First-principles data

When (100) cleavage of Pt [No. 225] (cut between atomic planes 1.97 Å apart) is calculated with PBEsol on rescaled r²SCAN geometries (remark: not checked against measurements), the relaxed cleavage energy (sum over both faces, 1×1 cell) is 4.52 J m-2, the rigid decohesion energy (sum over both surfaces, no relaxation) is 4.57 J m-2 and the critical stress σc for rigid cleavage, estimated at the r²SCAN peak-stress opening is 33.4 GPa.

When Ce on Si's site in Si2ON2 [Cmc21] is calculated with r2SCAN (remark: the spin is unsure), the no. of unpaired electrons for defect charge +1 is 1, the no. of unpaired electrons for defect charge 0 is 0.0, the no. of unpaired electrons for defect charge -1 is 1, the no. of unpaired electrons for defect charge -3 is 1, the μ_Ce in the PAW sphere at defect charge state q = -1 is 0.97 μB and the μ_Ce in the PAW sphere at defect charge state q = -3 is 0.97 μB.

We ran r2SCAN on a Zr_Ge center in α-Ge (at the measured lattice, charge 0) and found that its average partial charge from Bader analysis of 3 germanium atoms 2.6 Å away from the defect center is -0.33 e, its QTAIM charge of a single Ge atom 2.9 Å away from the defect centre is -0.11 e, its average partial charge from Bader analysis of 3 germanium atoms 3.2 Å away from the defect center is -0.14 e, its average partial charge from Bader analysis of 3 germanium atoms 3.8 Å away from the defect center is -0.02 e and its average partial charge from Bader analysis of 5 germanium atoms 4.3 Å away from the defect center is 0.01 e.

We ran r²SCAN+rVV10 on hydroxylated monoclinic HfO2(-111), with 2.3 terminal OH and 2.3 bridging OH per nm², after replacing 4.6 OH per nm² by Cl (1.31 nm² cell) (remark: from a provisional projection) and found that its Cl-Hf ICOHP (avg.), added Cl attached to 2 Hf is -3.10 eV and its avg. Cl-Hf bond order from ICOBI, added Cl on 2 Hf is 0.47.

We ran r2SCAN on a Ni_i center in rutile SnO2 [No. 136] (remark: a lower state may be missing) and found that its no. of unpaired electrons for defect charge +3 is 1, its no. of unpaired electrons for defect charge +2 is 2, its μ_Ni in the PAW sphere at defect charge state q = +3 is 0.83 μB and its μ_Ni in the PAW sphere at defect charge state q = +2 is 1.59 μB.

We ran transition-state theory with Eckart tunneling on ωB97M-V//ωB97X-D3(BJ) on the gas-phase reaction WCl5 + Si(OOH)(OSiH3)3 → W(OOSi(OSiH3)3)Cl4 + HCl (second reactant: a molecular model of a hydroperoxide; surface modeled: silica) (remark: not checked against measurements; strong spin-orbit coupling is left out) and found that its log₁₀ reaction probability per collision (100 °C, high-pressure limit) is -7.5, its log₁₀ reaction probability per collision (200 °C, high-pressure limit) is -7.4, its log₁₀ reaction probability per collision (300 °C, high-pressure limit) is -7.3 and its log₁₀ reaction probability per collision (400 °C, high-pressure limit) is -7.2.

We ran r²SCAN+rVV10//rev-vdW-DF2 on the reaction NH3* + O* → NH2* + OH* on Al-terminated Al3Ta(110) (remark: the same calculation in rev-vdW-DF2 missed its lab check) and found that its E_act vs. separately adsorbed reactants is 0.60 eV.

When the reaction F* + HfCp(NMe2)3 → NMe2* + Hf(C5H5)F(NMe2)2 (HfCp(NMe2)3 = (cyclopentadienyl)tris(dimethylamido)hafnium) on amorphous SiO2 slab terminated by 4.1 F per nm² (1.45 nm² cell, gas at 10 Pa) is calculated with transition-state theory on HSE06-D3(BJ)//r²SCAN+rVV10 (remark: r2SCAN+rVV10 missed its lab check on sticking probabilities; a higher saddle may lie on the way; a lower path may exist; one patch of a glass that a learned potential made; the slab has a lower form), the common logarithm of the rate coefficient for the reverse process (per second) at 250 °C is 5.6 and the log10 γ (γ = reaction probability per collision) at 250 °C is -1.1.

When a Cu_Si center in β-SiC (in its lowest form at each charge) is calculated with r2SCAN (remark: not checked against measurements), the principal value of the isotropic elastic dipole tensor, P, for q = 0 (positive = expansive) is 4.3 eV.

We ran LAK on r²SCAN geometries on an O atom (bonded to 1 Ga and 2 Zn at 1.84 to 1.94 Å) in amorphous Ga-Zn oxide (Ga:Zn = 1:2) (defect-free, quenched sample 2) (remark: such values missed their lab check; a learned potential made the glass) and found that its ¹⁷O C_Q is 5.55 MHz.

When Al(CH3)2/IrAl(110) with mixed Al/Ir termination is calculated with RPBE//rev-vdW-DF2 (remark: the same calculation in rev-vdW-DF2 missed its lab check), the E_f [reference phases: Al(s), CH4(g), H2(g)] is 0.26 eV.

We ran transition-state theory on r²SCAN+rVV10 (no better than guessing on published processes) on the initial uptake of MoOCl4 after the inhibitor 3-hexyne (100 Pa; a layer with a one-molecule gap in each cell wherever it stays) on clean (110) surface of tungsten in comparison with amorphous SiO2 bearing 4.1 OH per square nanometer (precursor at 10 Pa) (remark: this method missed its lab check on sticking probabilities; first steps on ideal surfaces, not a film's selectivity; one patch of a glass that a learned potential made; the slab has a lower form; this approach missed its lab check on selectivity; uptake on W(110) may be too high) and found that its log10 uptake rate on W(110) minus log10 uptake rate on SiO2 at 250 °C is 1.2, its log10 uptake rate on W(110) minus log10 uptake rate on SiO2 at 400 °C is 1.8 and its log10 uptake rate on W(110) minus log10 uptake rate on SiO2 at 550 °C is 2.3.

We ran optB88-vdW//rev-vdW-DF2 on Cl–H bond scission in adsorbed HCl on Rh(111) with a Cl precoverage of 7.0 × 10^14 cm⁻² (1.01 nm² cell) (remark: the same calculation in rev-vdW-DF2 missed its lab check on clean surfaces' barriers; it binds differently on the clean surface; the clean surface's value is doubtful) and found that its transition-state destabilization relative to the clean surface, both energies referenced to the gas (positive = less stable) is 0.50 eV.

When a Si atom (bonded to 3 O at 1.62 to 1.64 Å and 1 Si at 2.48 Å; 1.2 Å from the defect's centre; 2.9 Å into the amorphous SiO2 from the interface) at an O vacancy (charge 0; 3.9 Å into the amorphous SiO2 from the interface) in a stack of SiO2 on (001)-oriented Si is calculated with PBEsol ΔSCF on HSE06 geometries (remark: atoms' shifts narrowly missed their lab check; one small model of the interface; the frozen core made Si's shifts 12% too large in test molecules; includes this model's interface dipole), the Si 2p XPS chemical shift from the mean binding energy inside the defect-free silicon is 3.10 eV, the ΔE_init(Si 2p) relative to the mean binding energy inside the defect-free Si is 1.40 eV and the Si 2p BE shift due to core-hole screening, relative to the mean line inside the Si in the absence of the defect is 1.70 eV.

When rock-salt LuTe [No. 225] (r2SCAN structure) is calculated with HSE06 (remark: without dispersion, so weakly bound layers or chains may lie too far apart; the lattice has imaginary phonons at 295 K in one or more functionals), the ρ₀λ product (constant mean free path approximation) is 11.4 ×10⁻¹⁶ Ω m².

When the elementary step CH3CH(CH3)CH(CH3)CH3* + * → CH3CH(CH3)C(CH3)CH3* + H* on Ru(10-11) is calculated with rev-vdW-DF2 (remark: this method missed its lab check), the reaction barrier measured from the adsorbed reactant is 0.77 eV and the saddle-point energy with respect to the gaseous reactant is 0.01 eV.

We ran ωB97M-V//ωB97X-D3(BJ) on the gas-phase protolysis Ru(C2H5)Cp(CO)2 + N2H4 → Ru(NH2NH)Cp(CO)2 + C2H6 (remark: this method missed its lab check on transition metals' reaction enthalpies) and found that its ΔrH(298 K) is 12.2 kJ/mol, its Gibbs free energy of reaction at 100 °C and 1 bar is 15.5 kJ/mol, its Gibbs free energy of reaction at 200 °C and 1 bar is 16.5 kJ/mol, its Gibbs free energy of reaction at 300 °C and 1 bar is 17.5 kJ/mol and its Gibbs free energy of reaction at 400 °C and 1 bar is 18.5 kJ/mol.

We ran scalar-relativistic CCSD(T) on the helium–niobium neutral-atom pair in isolation (lowest electronic state found, relative to the separate atoms) (remark: not checked against measurements) and found that its interaction energy ΔE_int at 1.3 Å is 5.052 eV, its interaction energy ΔE_int at 1.4 Å is 3.053 eV, its interaction energy ΔE_int at 1.5 Å is 1.803 eV, its interaction energy ΔE_int at 1.6 Å is 1.043 eV, its interaction energy ΔE_int at 1.8 Å is 0.346 eV and its interaction energy ΔE_int at 2 Å is 0.143 eV.

When the decomposition of adsorbed BOC(CH3)(CHC(CH3)(O)) to adsorbed acetylacetonate and adsorbed atomic boron on the (111) surface of nickel (acac: acetylacetonate) is calculated with r²SCAN+rVV10//rev-vdW-DF2 (remark: not checked against measurements), the reaction energy at infinite separation of the adsorbed species is 0.79 eV.

When Al-Re divacancy in Al6Re [Cmcm] is calculated with r2SCAN (remark: not checked against measurements; a lower path may exist; may depend on the cell's size; uses lower magnetic states in which it wasn't relaxed), the ΔVm (b axis) is 1.1 Å3, the Vineyard prefactor for migration along b is 360 THz and the unstable-mode frequency (magnitude) at the saddle point for diffusion along the b axis is 3.0 THz.

When the reaction Al(CH3CH(CH2)CH3)2(Me-amd)* → Al(CH3CH(CH2)CH3)(Me-amd)* + CH3CH(CH2)CH3* on Al-terminated RuAl(100) (Me-amd: N,N'-dimethylacetamidinate) is calculated with RPBE//rev-vdW-DF2, the saddle-point energy with respect to the gaseous reactant is 0.72 eV.

When the reaction Mo(NtBu)2(NMe2)2 → Mo(NtBu)(NMe2)2* + NtBu* (Mo(NtBu)2(NMe2)2 = bis(tert-butylimido)bis(dimethylamido)molybdenum) at a full inhibitor layer of ethanol (bound by EtOH → C2H5O* + ½ H2; 5.9 per nm²), less one molecule per cell, on bare Mo(110) slab (1.54 nm² cell, gas at 10 Pa) is calculated with transition-state theory on rev-vdW-DF2//r²SCAN+rVV10 (remark: not checked against measurements; a higher saddle may lie on the way; a lower path may exist; a product has no bond to the surface, and might desorb; from a constrained structure, not a true saddle; the product can fall back, so it assumes a further step that takes 1 s; the reference layer relaxed to a lower form; with estimated vibrations), the log10(r_net / s⁻¹) per site at 150 °C, competing reactions neglected is -51.7, the log10(r_net / s⁻¹) per site at 250 °C, competing reactions neglected is -45.5 and the log10(r_net / s⁻¹) per site at 350 °C, competing reactions neglected is -41.3.

We ran DD-RSH-CAM on a Nb_La center in A-type La2O3 and found that its ZPL position for hole capture by a center of charge +1 is 4.50 eV, its Franck–Condon relaxation energy on hole trapping by the +1 charge state is 1.45 eV, its mean energy of the phonons coupled to hole capture by a centre of charge +1 is 62 meV, its lower bound on the HR factor for hole capture at charge +1 is 23.5, its classical barrier ΔEb for non-radiative hole capture in the +1 charge state is 1.61 eV and its PL peak position for radiative hole capture by the +1 charge state is 3.05 eV.

We ran r2SCAN on wurtzite AlN with Lu on 16.7% of the cation sites ((0001) film at -2% biaxial strain, one quasi-random Al40Lu8N48 cell, single domain) (remark: not checked against measurements) and found that its stiffness matrix element C11 is 359 GPa, its stiffness matrix element C12 is 160 GPa, its stiffness matrix element C13 is 125 GPa, its stiffness matrix element C33 is 337 GPa and its stiffness matrix element C44 is 92 GPa.